Computed values

| Formula | Symmetry | System | Functional | V/N [A^3/atom] |
|---|---|---|---|---|
| NaNiRhAs2 | I-4m2 | no spin | r2SCAN | 17.1 |